Calculated properties

According to r2SCAN+rVV10 shifted to the HSE06 gap, C9H10N4O3 (No. 2) has a refractive index at long wavelengths of 1.70, an electronic permittivity of 2.88, a refractive index at 589 nm of 1.73, a birefringence at long wavelengths of 0.401, a birefringence at 589 nm of 0.444 and a Abbe number of 27. At the r2SCAN level, LaK3Ge2O7 (No. 194) shows a distance to the next valence band of 0.00 eV. According to r2SCAN, Ga4PtRu3 (No. 47) has a states at Fermi level with spin-orbit coupling of 0.35 per eV per atom. According to r2SCAN, CoCuKSe3 (No. 11) has a quadrupole coupling size (Cu) of 17.8 MHz, a highest NQR line (Cu) of 9.85 MHz, a field gradient Vzz (Co) of 1.28 ×10²¹ V/m², a field gradient's asymmetry (Co) of 0.12, a quadrupole coupling size (Co) of 13.0 MHz and a highest NQR line (Co) of 2.79 MHz. According to HSE06, Ba4AuI2Br (P2/m) has a sizes of the largest moments within atomic spheres (Au) of 0.13 μB. At the r2SCAN level, Ga7Ag2Sr3 (No. 166) shows an interband ε2 (0.5 eV) of 87, an interband ε2 (0.75 eV) of 54, an interband ε2 (1 eV) of 45, an interband ε2 (1.25 eV) of 31, an interband ε2 (1.5 eV) of 26 and an interband ε2 (2 eV) of 19. At the r2SCAN + SOC level, WO2F2 (Cc) shows a valence spin splitting of 0.00 meV and a conduction spin splitting of 140 meV. According to r2SCAN+U, FeSb4O12 (No. 1) has a hole mass (at 22° from the normal to the ac plane) of 5.8 m_e, a hole mass (at 15° from [111]) of 14 m_e and a hole mass (at 9° from [10−1]) of 27 m_e. At the r2SCAN+U level, SnCrMg30O32 (No. 123) shows a hole mass (in the ab plane) of 29 m_e. At the r2SCAN level, NaP4N7 (No. 15) shows a hole mass (along c) of 0.77 m_e, a hole mass (normal to the bc plane) of 14 m_e and a hole mass (along b) of 18 m_e. According to r2SCAN, Ni2La3Si3 (No. 63) has a unscreened plasma energy of free electrons of 2.78 eV, a least unscreened plasma energy over polarisations of 2.21 eV, a lowest plasmon of 13.93 eV, a sunlight absorbed by an opaque piece of 48 %, a daylight through a 10 nm film of 25 % and a width of hyperbolic range of 0.00 eV. At the r2SCAN+rVV10 shifted to the HSE06 gap level, ZrCs2I4Cl2 (No. 12) shows an onset of direct absorption at 1 per μm of 2.99 eV, a calculated onset above band gap of 0.08 eV, an onset of direct absorption at 10 per μm of 3.04 eV, a direct absorption at 589 nm of 0.00 per μm and an efficiency of an ideal solar cell 0.5 μm thick by direct absorption of 4.7 %.